formula	symmetry	functional	valence-band separation E$_{v1}$ − E$_{v2}$ [eV]
WCsAsO₆	Ima2	DFT (r2SCAN)	0.15
(SOF3)(AsF6)	Pnma	r²SCAN+rVV10	0.00
CsRb2Bi2Br9	P-3m1	r²SCAN+rVV10	0.54
Rb$_{5}$AsS$_{4}$Cl$_{2}$	Amm2	r²SCAN+rVV10	0.05
C$_{10}$H$_{22}$Br$_{2}$N$_{2}$	C2/c	r²SCAN+rVV10	0.00
BaAgAuGeS$_{4}$	C2	r²SCAN+rVV10	1.56
SrIn$_{2}$N$_{2}$	P6$_{3}$/mmc	DFT (r2SCAN)	0.56
C$_{22}$H$_{18}$Cl$_{4}$O$_{4}$	C2/m	r²SCAN+rVV10	1.04
NaMgScBr$_{6}$	P$\bar{3}$1c	r²SCAN+rVV10	0.01
Rb$_{2}$K$_{3}$Br$_{5}$	C2/m	r²SCAN+rVV10	0.00
Al3RhS6	R-3	DFT (r2SCAN)	0.05
AcWO$_{4}$Br	C2/m	DFT (r2SCAN)	0.40
Tl$_{3}$La$_{2}$HoTe$_{6}$	C2/m	r²SCAN+rVV10	0.85
Li$_{3}$ScBr$_{6}$	C2	r²SCAN+rVV10	0.00
CsLuSe$_{2}$	P6$_{3}$/mmc	r²SCAN+rVV10	0.00
C$_{10}$H$_{16}$Cl$_{5}$Cu$_{3}$N$_{4}$Se$_{2}$	C2/c	r²SCAN+rVV10	0.00
Cs$_{5}$AgAs$_{2}$	R$\bar{3}$m	r²SCAN+rVV10	0.20
CdSe	Pm$\bar{3}$n	r²SCAN+rVV10	0.00
Na$_{2}$MgThTe$_{4}$	P2/m	r²SCAN+rVV10	0.08
zircon-type ErPO$_{4}$	-	DFT (r2SCAN)	0.06
CuAs$_{3}$O$_{8}$	C2/m	DFT (r2SCAN)	0.24
K$_{2}$ErYTe$_{4}$	P2/m	r²SCAN+rVV10	0.00
KCaNdCl$_{6}$	P$\bar{3}$1c	r²SCAN+rVV10	0.00
Rb$_{2}$LaNb$_{2}$O$_{7}$Cl	P4/mmm	DFT (r2SCAN)	0.00